LaVMnP2 (I-4m2, tetragonal) was studied in rVV10 (remark: doubtful), where its density of states within about 0.2 eV of the Fermi level equals 0.772 states/eV per atom, its spin polarisation near the Fermi level equals 24.87 %, its shear modulus (Hill average) equals 38.13 GPa, its Young's modulus (Hill average) equals 100.5 GPa, its elastic constant C11 equals 128.8 GPa and its elastic constant C12 equals 71.26 GPa.

SiTe3 (P4/mmm, tetragonal) was studied in revTPSS (remark: doubtful), where its density of states within about 0.2 eV of the Fermi level equals 0.466 states/eV per atom and its mean Fermi velocity equals 9.777 10⁵ m/s.

Within r2SCAN, Mn8Ge (I4/mmm, tetragonal) (+1.6% biaxial strain in the (001) plane) is found to have a density of states within about 0.2 eV of the Fermi level of 1.062 states/eV per atom, an energy relative to the unstrained cell of 3.706 meV/atom and a mean in-plane stress, positive in tension of 3.673 GPa.

TiTa4Co5 (P4/mmm) was studied in PBEsol, where its density of states within about 0.2 eV of the Fermi level equals 0.961 states/eV per atom.

Within LDA, copper silver selenide (P63/mmc, hexagonal) is found to have a density of states within about 0.2 eV of the Fermi level of 0.040 states/eV per atom.

Within HSE06, ZrAu3 (Pmmn, orthorhombic) (+3% biaxial strain in the (010) plane, other dimensions held) is found to have a density of states within about 0.2 eV of the Fermi level of 0.422 states/eV per atom, an energy relative to the unstrained cell of 33.10 meV/atom and a mean in-plane stress, positive in tension of 8.987 GPa.

titanium disulfide (R-3m, rhombohedral) (at 1 GPa) was studied in LDA, where its density of states within about 0.2 eV of the Fermi level equals 0.186 states/eV per atom and its mean Fermi velocity equals 3.128 10⁵ m/s.

TaOF2 (P4/mmm, tetragonal) was studied in LDA, where its density of states within about 0.2 eV of the Fermi level equals 0.378 states/eV per atom, its mean Fermi velocity equals 5.311 10⁵ m/s, its elastic constant C11 equals 378.6 GPa, its elastic constant C12 equals 21.23 GPa, its elastic constant C13 equals 28.67 GPa and its elastic constant C33 equals 634.0 GPa.

Within HSE06, TiCu4Cd (F-43m) (on the lattice of ZrCu4Cd) is found to have a density of states within about 0.2 eV of the Fermi level of 0.250 states/eV per atom, a shear modulus (Hill average) of 44.17 GPa, a Young's modulus (Hill average) of 114.8 GPa, an elastic constant C11 of 150.1 GPa, an elastic constant C12 of 67.75 GPa and an elastic constant C44 of 46.29 GPa.

Within HSEsol+SOC, NbW4PtAl2 (Pm, monoclinic) is found to have a density of states within about 0.2 eV of the Fermi level of 0.419 states/eV per atom.

tau-manganese aluminum was studied in r2SCAN, where its density of states within about 0.2 eV of the Fermi level equals 0.515 states/eV per atom, its mean Fermi velocity equals 5.267 10⁵ m/s, its spin polarisation near the Fermi level equals -45.14 %, its shear modulus (Hill average) equals 87.74 GPa, its Young's modulus (Hill average) equals 210.3 GPa and its elastic constant C11 equals 299.6 GPa.

Ta5V2 (R-3m, rhombohedral) was studied in WC, where its density of states within about 0.2 eV of the Fermi level equals 1.483 states/eV per atom.